DFT results

formula & space group & case & functional & result \\
\hline
rhombohedral Ir-Cd compound Ir$_{4}$Cd & #166 & +0.75% biaxial strain in the (0001) plane & vdW-DF & electronic density of states near the Fermi level (within about 0.2 eV) 1.009 states/eV per atom; strain energy 3.037 meV per atom; direction-averaged in-plane stress σ$_{ip}$ (positive for tension) 3.539 GPa \\
tetragonal calcium magnesium hydride (CaMgH$_{4}$) & #123 & - & GGA-PBE & electronic density of states near the Fermi level (within about 0.2 eV) 0.049 states/eV per atom; single-crystal elastic constant C11 85.25 GPa; single-crystal elastic constant C12 38.45 GPa; single-crystal elastic constant C13 12.63 GPa; single-crystal elastic constant C33 125.2 GPa; single-crystal elastic constant C44 -22.30 GPa \\